Computed values

1. Si(100)-(2×1), with one NH2 and one H on each dimer, and every NH2 on the same side of the row, reaction N-H* + MoO2Cl2 → N-MoO2Cl* + HCl, 1.18 nm² cell, gas at 10 Pa: transition-state theory on rev-vdW-DF2//r²SCAN+rVV10 (remark: not checked against measurements; the adsorbed by-product has given its proton to another atom) Arrhenius desorption energy E_des of the gaseous product, T = 250 °C 0.72 eV, lg(k_des/s⁻¹) for gaseous product desorption, T = 250 °C 9.6